Calculated properties

Formula	Space group	Case	Theory	Remark	Closest iron–selenium distance, charge state +2 [Å]
rhombohedral Bi2Se3	R-3m, rhombohedral	point defect Fe_i	DD-RSH-CAM	this charge state isn't settled	2.70